* Rb2HgPdI6 (space group #139): r2SCAN+rVV10 Pd–I nearest-neighbor distance 2.65 Å, Hg–I nearest-neighbor distance 2.69 Å, Rb–I nearest-neighbor distance 4.13 Å
* Mg4In2Bi (space group #122): DFT-r2SCAN Mg–In nearest-neighbor distance 3.00 Å, Mg–Bi nearest-neighbor distance 3.04 Å
* Cu5Zn (space group C2/m): DFT-r2SCAN minimum Cu–Cu interatomic distance 2.52 Å, Cu–Zn nearest-neighbor distance 2.56 Å
* Zr4O (space group #64): DFT-r2SCAN Zr–O nearest-neighbor distance 2.26 Å